Computed values

Mg on Hf's site next to a vacancy of O in HfO2 (Pca21) was studied in HSE06 (remark: the host may rearrange around Mg_Hf–v_O(+2)), where its metastable (2+/+) defect level above the top of the valence band equals 1.55 eV and its metastable (2+/+) defect level below the bottom of the conduction band equals 4.53 eV.